Within HSE06-D3(BJ) on r²SCAN+rVV10 geometries, one Si atom on isolated single-layer graphene with a 6-atom vacancy of one ring (remark: r2SCAN+rVV10 missed the one such barrier measured; the top is no saddle, but the path's highest minimum; partly strain, at r2SCAN+rVV10's lattice constant) is found to have an E_TS for permeation (relative to the free atom) of -7.22 eV and an energy relative to an adatom on the pristine sheet, at the transition state for passing through of -6.68 eV. Within r²SCAN+rVV10, one C atom on free-standing graphene with a divacancy rebuilt as three pentagons and three heptagons (remark: r2SCAN+rVV10 missed the one such barrier measured; bonds of the sheet break open; may not be converged; changing places with one of the sheet's atoms may be far easier) is found to have an E_TS for permeation (relative to the free atom) of -4.09 eV and an energy relative to an adatom on the pristine sheet, at the transition state for passing through of -3.09 eV. Within HSE06+rVV10 on r²SCAN+rVV10 geometries, a single Cr atom on unsupported pristine trigonal-prismatic (1H) monolayer WSe2 at 4% equibiaxial tensile strain (remark: the same calculation in r2SCAN+rVV10 missed its lab check; the top is a crossing of two electronic states) is found to have an energy at the penetration transition state, referenced to the free atom of 0.10 eV. one Cl atom on free-standing graphene with a single C vacancy whose 3 rim atoms are replaced by N was studied in RPBE-D3(0) on r²SCAN+rVV10 geometries (remark: r2SCAN+rVV10 missed the one such barrier measured; bonds of the sheet break open; partly strain, at r2SCAN+rVV10's lattice constant), where its E_TS for permeation (relative to the free atom) equals 4.19 eV, its E_TS for penetration relative to ½ Cl2 equals 5.49 eV and its energy relative to an adatom on the pristine sheet, at the transition state for passing through equals 5.18 eV.